Computed values

Calculations on Cr₃Fe₉O₁₆ in C2/m with r2SCAN+U yield an energy of formation of -1.83 eV/atom.

Calculations on TiAlO₃ in R32 with GGA-PBE yield a net moment of 0.00 μB/atom.

With r²SCAN, we obtain for Co₄TaP₃ in Imm2 a shear modulus of 65 GPa and a Young's modulus of 178 GPa.

With r2SCAN's bands with HSE06's correction to the gap (without spin-orbit coupling), we obtain for AlCuK₂P₂ in P4₂/m (temperature: 300, doping: 20) a calculated band gap of the bands used, negative for an overlap of 2.35 eV.

Calculations on CrNpO6 in P42/m with GGA-PBEsol yield a largest atomic moment of 0.67 μB, a magnetisation of 0.07 T, a size of the spin polarisation at Fermi level of 100 % and a lead of parallel spins over the best other order of 15 meV per magnetic atom.

Calculations on Sr₁₃Ni₈O₄₈P₈ in C2/m with r2SCAN+U yield an energy of formation of -2.50 eV/atom.

With r²SCAN, we obtain for FeTaSi in Pnma (non-spin-polarized) a density of 11.14 g/cm³, a cohesive energy of 6.24 eV/atom and a states at Fermi level of 0.711 per eV per atom.

With r²SCAN, we obtain for Pt₇Rh₂B in P6₃/mmc an energy of formation of -0.10 eV/atom.

With HSE, we obtain for CuKF₄ in I4/mcm a calculated band gap of 3.44 eV.

Calculations on HfThBa₂O₆ in Fm3̄m with r²SCAN yield a density of 7.77 g/cm³, an energy above competing phases of 60 meV/atom and a cohesive energy of 6.94 eV/atom.

Calculations on Fe₂Sr₃TlO₈ in Pmm2 with r²SCAN yield a volume of 13.0 Å³/atom.

Calculations on RbMnF4 in C2/c (transition: Curie) with PBE+U linear response, Monte Carlo yield a Curie temperature by linear response of 40 K.

Calculations on CsScSi₂O₇H₂ in P2₁ with r²SCAN yield an electronic permittivity by r2SCAN of 2.76.

Calculations on CuMn in Pnma with r²SCAN yield an energy of formation of -0.06 eV/atom.

With r²SCAN, we obtain for VCoSe₂ in P4̄m2 a largest atomic moment of 1.76 μB, a magnetisation of 0.00 T, a size of the spin polarisation at Fermi level of 100 % and a lead of parallel spins over the best other order of -151 meV per magnetic atom.

Calculations on thortveitite-type zinc pyrovanadate with HSE yield a calculated band gap of 3.58 eV.